DFT results

Calculations on the gas-phase dissociative electron attachment e⁻ + Mo(PhEt)(CO)2 → Mo(PhEt)(CO)⁻ + CO (PhEt: ethylbenzene) with PBE0-D3(BJ)//ωB97X-D3(BJ) (remark: not checked against measurements) yield a minimum energy thermochemically required for the reaction at 0 K of 1.47 eV.

Calculations on the gas-phase ion-pair formation e⁻ + MePO3H2 → PO(OH)2⁻ + CH3⁺ + e⁻ (parent molecule: methylphosphonic acid) with r2SCAN-D4//ωB97X-D3(BJ) (remark: not checked against measurements) yield a minimum energy thermochemically required for the reaction at 0 K of 11.65 eV.

With PBE0-D3(BJ)//ωB97X-D3(BJ), we obtain for the gas-phase dissociative electron attachment e⁻ + C5F12 → CF3CFCF2CF2CF3 + F⁻ (parent molecule: perfluoropentane) (remark: not checked against measurements) a minimum energy thermochemically required for the reaction at 0 K of 1.48 eV.

Calculations on the gas-phase dissociative electron attachment e⁻ + MoMeCl4 → MoCl4⁻ + CH3 with PBE0-D3(BJ)//ωB97X-D3(BJ) (remark: not checked against measurements) yield a minimum energy thermochemically required for the reaction at 0 K of -1.73 eV.

Calculations on IrHCl⁺ formation from gas-phase IrHCl2 (e⁻ + IrHCl2 → IrHCl⁺ + Cl + 2e⁻) with B2GP-PLYP-D3(BJ)//ωB97X-D3(BJ) (remark: not checked against measurements) yield a minimum energy thermochemically required for the reaction at 0 K of 12.81 eV.

With CCSD(T)//ωB97X-D3(BJ), we obtain for the gas-phase ion-pair formation e⁻ + GeH2MeCl → GeH2Me⁺ + Cl⁻ + e⁻ (remark: not checked against measurements) a minimum energy thermochemically required for the reaction at 0 K of 8.04 eV.

Calculations on the gas-phase dissociative electron attachment e⁻ + GeHMe2 → GeMe2 + H⁻ with B2GP-PLYP-D3(BJ)//ωB97X-D3(BJ) (remark: not checked against measurements; a structure keeps a stray imaginary mode) yield a minimum energy thermochemically required for the reaction at 0 K of 1.75 eV.

With ωB97M-V//ωB97X-D3(BJ), we obtain for the gas-phase dissociative ionization e⁻ + AlMe2Et → AlMe2 + C2H5⁺ + 2 e⁻ (remark: not checked against measurements) a minimum energy thermochemically required for the reaction at 0 K of 11.36 eV.

Calculations on the ionizing electron–(CF3)2CHOH collision producing CF3CHCF3 + OH⁺ + 2e in the gas phase (parent molecule: hexafluoroisopropanol) with ωB97M-V//ωB97X-D3(BJ) yield a minimum energy thermochemically required for the reaction at 0 K of 17.05 eV.

Calculations on dissociative electron attachment to gas-phase CCl producing C⁻ and Cl with B2GP-PLYP-D3(BJ)//ωB97X-D3(BJ) (remark: not checked against measurements) yield a minimum energy thermochemically required for the reaction at 0 K of 2.85 eV.

Calculations on the electron-induced dipolar dissociation of gaseous GeCl(OH)3 into GeCl(OH)2⁺ and OH⁻ with B2GP-PLYP-D3(BJ)//ωB97X-D3(BJ) (remark: not checked against measurements) yield a minimum energy thermochemically required for the reaction at 0 K of 10.55 eV.

Calculations on the gas-phase dissociative ionization e⁻ + C2H3F → CHF=CH + H⁺ + 2 e⁻ (parent molecule: fluoroethylene) with r2SCAN-D4//ωB97X-D3(BJ) yield a minimum energy thermochemically required for the reaction at 0 K of 18.29 eV.